According to r²SCAN, Mn at a substitutional site in cubic diamond (C) (+1 charge state with 2 unpaired e⁻) has a Mn off-centering distance d_off of 0.01 angstrom.